Calculated properties

* Cs3PS3 (space group R3m), neutral cesium vacancy defect (Vac_Cs), periodic cell with 28 atoms: HSE calculated widest gap near the Fermi level 1.787 eV, calculated gap between filled and empty levels 1.246 eV, net spin moment of the cell 1 μB, largest spin moment on one atom 0.214 μB